Calculated properties

## Si, pair made of substitutional tellurium and substitutional antimony, spin-1/2 defect with charge 0 in a roughly C_3v configuration
PBEsol on HSE06 geometries results
remark: the cell is far too small for this state
sum of Sb atomic spin populations: 0.01 electrons
sum of Si atomic spin populations: 0.96 electrons
sum of Te atomic spin populations: 0.03 electrons